DFT results

formula; symmetry; system; functional; remark; result
CdGePAs; I2_12_12_1, no. 24; -; r²SCAN; -; "Hill-averaged shear modulus GH 34.70 GPa; Hill-averaged Young's modulus 88.81 GPa; Poisson's ratio from the Hill-averaged bulk and shear moduli 0.280; aggregate compressional wave velocity VP 4.730 km/s; transverse wave speed cT in a polycrystalline solid 2.615 km/s; Debye characteristic temperature from elastic data 301.6 K"
Ba2YHfO6; Fm-3m, no. 225; substitutional vanadium on the hafnium site, site fraction 1/4; r²SCAN; -; "lattice parameter along the a axis 8.519 Å; average nearest-neighbor distance at the 6-coordinate dopant site 1.906 Å; relative variation of the volume per atom -2.564 %"
SrCa3Au2P2; Cm, no. 8; -; HSE06; -; "Hill-averaged shear modulus GH 16.42 GPa; Hill-averaged Young's modulus 42.52 GPa; alloy formation enthalpy from the R3m parent compounds Sr2AuP and Ca2AuP 5.363 meV per atom; Poisson's ratio from the Hill-averaged bulk and shear moduli 0.295; aggregate compressional wave velocity VP 3.433 km/s; transverse wave speed cT in a polycrystalline solid 1.851 km/s"
Ta3MnRu2(110); P4/mmm, no. 123; 6.4-Å-thick slab; r²SCAN; -; E_vac − EF 4.7 eV
WAlO4; C2/m, no. 12; -; HSE06; -; "theoretical largest energy gap near the Fermi level 2.335 eV; theoretical energy of the lowest unoccupied state relative to the highest occupied state 2.335 eV"
TaCo2B4(001); Immm, no. 71; 12.4-Å-thick slab; r²SCAN; -; "mean NN distance 1.930 Å; film thickness (nucleus to nucleus) 10.64 Å; smallest interatomic separation 1.783 Å"
La2Au4Ga3Al; C222; Ag substituting for Au (site 2 of 3), 1 in 12; PBEsol; -; electronic density of states near the Fermi level (within about 0.4 eV) 0.512 states/eV per atom
CdSiP2 chalcopyrite; -; substitutional tellurium on the phosphorus site, site fraction 1/16; r²SCAN; -; "lattice parameter along the a axis 5.752 Å; c lattice constant 10.49 Å; average nearest-neighbor distance at the 4-coordinate dopant site 2.734 Å; relative variation of the volume per atom 2.146 %"
PdSe6I2; P-1, no. 2; -; rVV10; -; V/N 29 A^3/atom
alpha-FeSi2; -; substitutional gallium on the silicon site, site fraction 1/16; HISS; -; electronic density of states near the Fermi level (within about 0.4 eV) 0.052 states/eV per atom
Mg3Cd2Zn3Se8; Pm, no. 6; substitutional phosphorus on the selenium site (site 7 of 8), site fraction 1/16; r²SCAN; doubtful: the moment doesn't fit the electron count, so bands are partly filled on this k-mesh; "total magnetic moment per cell 0.779 μ_B; largest local spin magnetic moment μ_spin 0.351 μ_B"
ZrP; R3m, no. 160; -; PBEsol; -; electronic density of states near the Fermi level (within about 0.4 eV) 0.274 states/eV per atom